DFT results

La4Ir8P7 (#11)
functional: r2SCAN meta-GGA
plasma energy ħω_p: 1.83 eV
Fermi velocity vF (rms): 2.53 ×10⁵ m/s
resistivity–mean free path product (ρλ): 40.6 ×10⁻¹⁶ Ω m²
minimum plasma frequency: 1.19 eV
plasma frequency along the direction where it is highest: 2.57 eV
ρλ along the most favorable axis: 22.0 ×10⁻¹⁶ Ω m²

TiTa2W2Mo4 (#12)
functional: r2SCAN meta-GGA
400–700 nm absorption cross section per volume of a sphere in water in the small-particle limit: 11 μm²/μm³
700–1350 nm absorption cross section per volume of a sphere in water in the small-particle limit: 4.0 μm²/μm³

BiTiS2 (#13)
functional: r2SCAN meta-GGA
unscreened Drude plasma energy: 4.97 eV
lowest bare plasma energy over all polarisations: 3.98 eV
lowest-energy plasmon: 7.61 eV
localised surface plasmon Q factor (−ε1/ε2) for 633 nm light: 0.04
solar energy absorption of an opaque layer: 44 %
daylight transmittance of a 10 nm film: 40 %

HgPd2PtO6 (#65)
functional: r2SCAN meta-GGA
mean atoms-in-molecules (AIM) charge on Hg: 1.11 e
mean atoms-in-molecules (AIM) charge on Pd: 1.47 e
mean atoms-in-molecules (AIM) charge on Pt: 1.11 e
mean atoms-in-molecules (AIM) charge on O: -0.86 e

Na2ZnCoF7 (#74)
functional: HSE06 hybrid DFT
magnitude of the largest Co magnetic moment within atomic spheres: 3.23 Bohr magnetons
magnitude of the largest F magnetic moment within atomic spheres: 0.11 Bohr magnetons

TiO2 (#12)
functional: r2SCAN meta-GGA
Pugh's ductility index (B/G): 2.52
speed of longitudinal sound waves: 8.09 km/s
shear sound velocity: 4.12 km/s
average sound velocity: 4.62 km/s
characteristic Debye temperature Θ: 619 K
minimum lattice thermal conductivity: 1.8 W m⁻¹ K⁻¹
expt.: TiO2 (phase not stated): longitudinal speed of sound = 9.26 km/s (298 K); TiO2 (rutile, P42/mnm): transverse speed of sound = 5.04 km/s, Debye temperature = 780 K (low-temperature limit)

Rb2KWO3F3 (#42)
functional: r2SCAN meta-GGA
closest W–O contact distance: 1.76 Å
closest W–F contact distance: 1.98 Å
closest K–F contact distance: 2.51 Å
closest Rb–O contact distance: 3.00 Å

VCuAl2 (#123)
functional: r2SCAN meta-GGA
3d-projected local density of states at the Fermi level per eV per vanadium atom: 0.87
3d-projected local density of states at the Fermi level per eV per copper atom: 0.040
3p-projected local density of states at the Fermi level per eV per aluminum atom: 0.12

TiCuZnSn (#47)
functional: r2SCAN meta-GGA
shear modulus: 65.9 GPa
modulus of elasticity: 166 GPa
Poisson's ratio: 0.26
density ρ: 7.72 g cm⁻³
K: 117 GPa
elastic anisotropy index Aᵁ: 0.12

CsNa2LaCl6 (#146)
functional: r2SCAN+rVV10 shifted to the HSE06 gap
n⊥c (λ = 589 nm): 1.65
refractive index nc at 589 nm: 1.64

Ba2Pd2In (#15)
functional: r2SCAN meta-GGA
Re(ε) at 633 nm: -4.8
ε2 at 633 nm: 14

Hf3AuIn2 (#123)
functional: r2SCAN meta-GGA
Hf 5d orbital occupancy per atom: 3.1
occupied Hf 5d band center relative to the Fermi level: -2.00 eV
Au 5d orbital occupancy per atom: 9.5
occupied Au 5d band center relative to the Fermi level: -5.38 eV
In 5s orbital occupancy per atom: 1.0
occupied In 5s band center relative to the Fermi level: -6.38 eV

V5O9 (#1)
functional: r2SCAN+U
first-order pressure coefficient of the electronic gap: -19.8 meV/GPa
calculated ∂Eg/∂(ln V): 3.96 eV
calculated direct band gap deformation potential ∂Eg,dir/∂ln V: 3.94 eV
d ln M/d ln V: 0.24
K: 201 GPa

Lu2ZnS4 (Pnma)
functional: r2SCAN shifted to the HSE06 gap
direct optical absorption onset E_onset at 1 μm⁻¹: 3.87 eV
calculated absorption edge offset above Eg: 0.52 eV
direct optical absorption onset E_onset at 10 μm⁻¹: 4.36 eV
direct-transition absorption coefficient α(589 nm): 0.00 per μm
ideal solar cell efficiency η (thickness L = 0.5 μm, direct absorption): 0.5 %

Na2SrHgBr6 (#146)
functional: HSE06 hybrid DFT
calculated minimum vertical gap between the valence and conduction bands: 3.56 eV
calculated band-gap energy (incl. SOC): 3.38 eV
calculated lowest direct bandgap including spin-orbit interaction: 3.47 eV

Na2VOF4 (#15)
functional: r2SCAN+U
opposite-spin valence band edge below the VBM: 2.53 eV
opposite-spin conduction band edge above the CBM: 0.78 eV

Zr2RuPt5 (#55)
functional: r2SCAN meta-GGA
Zr 4d orbital occupancy per atom: 2.9
occupied Zr 4d band center relative to the Fermi level: -3.49 eV
Ru 4d orbital occupancy per atom: 7.4
occupied Ru 4d band center relative to the Fermi level: -2.18 eV
Pt 5d orbital occupancy per atom: 8.9
occupied Pt 5d band center relative to the Fermi level: -3.75 eV

LaCuGaAl (#160)
functional: r2SCAN meta-GGA
Im ε_inter at ħω = 0.5 eV: 47
Im ε_inter at ħω = 0.75 eV: 26
Im ε_inter at ħω = 1 eV: 18
Im ε_inter at ħω = 1.25 eV: 16
Im ε_inter at ħω = 1.5 eV: 12
Im ε_inter at ħω = 2 eV: 15

YbSn (P4/mmm)
functional: r2SCAN meta-GGA
position of the reflectivity dip: 410 nm
R at the reflectance dip: 49 %

Sr2Pt4AgSn3 (#115)
functional: r2SCAN meta-GGA
average QTAIM atomic volume of Sr: 19.1 Å³
average QTAIM atomic volume of Pt: 26.8 Å³
average QTAIM atomic volume of Ag: 20.0 Å³
average QTAIM atomic volume of Sn: 20.9 Å³

KTl3U2S6 (C2/m)
functional: r2SCAN+rVV10
calculated minimum vertical gap between the valence and conduction bands: 0.35 eV
calculated band-gap energy (incl. SOC): 0.00 eV

Sr3LaMn4O12 (#229)
functional: r2SCAN+U
electric field gradient Vzz at Sr: -1.62 ×10²¹ V/m²
Sr quadrupolar asymmetry parameter ηQ: 0.00
magnitude of CQ(Sr): 12.0 MHz
frequency of the uppermost Sr NQR line: 2.00 MHz
electric field gradient Vzz at La: -0.45 ×10²¹ V/m²
La quadrupolar asymmetry parameter ηQ: 0.00

LaInSnBi (Pmmm)
functional: r2SCAN+rVV10
Im ε_inter at ħω = 3 eV: 13
Im ε_inter at ħω = 5 eV: 6.3

Sr2CeTaO6 (P21/c)
functional: r2SCAN+U
O 2p orbital occupancy per atom: 5.0
O 2p-band center vs. VBM (occupied states): -4.59 eV

Sc5Mg2RhPt2 (#127)
functional: r2SCAN meta-GGA
C11: 110 GPa
C12: 80.8 GPa
C13: 80.4 GPa
C33: 135 GPa
C44: 37.1 GPa
C66: 29.9 GPa

La4CoCl5 (C2/m)
functional: r2SCAN+rVV10
Pugh's ductility index (B/G): 1.84
speed of longitudinal sound waves: 3.29 km/s
shear sound velocity: 1.85 km/s
average sound velocity: 2.06 km/s
characteristic Debye temperature Θ: 208 K
minimum lattice thermal conductivity: 0.45 W m⁻¹ K⁻¹

Mg2Pd4SnBi (R-3m)
functional: r2SCAN meta-GGA
electric field gradient Vzz at Bi: 5.06 ×10²¹ V/m²
Bi quadrupolar asymmetry parameter ηQ: 0.00
magnitude of CQ(Bi): 51.6 MHz
frequency of the uppermost Bi NQR line: 8.60 MHz

Y3Au3Ga8 (C2/m)
functional: r2SCAN meta-GGA
plasma energy ħω_p: 3.58 eV
Fermi velocity vF (rms): 4.91 ×10⁵ m/s
resistivity–mean free path product (ρλ): 20.6 ×10⁻¹⁶ Ω m²
minimum plasma frequency: 2.80 eV
plasma frequency along the direction where it is highest: 4.24 eV
ρλ along the most favorable axis: 15.1 ×10⁻¹⁶ Ω m²

Mn2TiS6 (#164)
functional: HSE06 hybrid DFT
calculated energy gap: 0.46 eV

Ti2Ta4C3Sb3 (#15)
functional: r2SCAN meta-GGA
calculated energy gap: 0.00 eV

La2AlSn (#11)
functional: r2SCAN meta-GGA
calculated energy gap: 0.00 eV

PdTe2 (Cmce)
functional: r2SCAN+rVV10
remark: elastically unstable
density ρ: 7.78 g cm⁻³
expt.: PdTe2 (CdI2 type, P-3m1): density = 8.29 g/cm³ (polycrystal)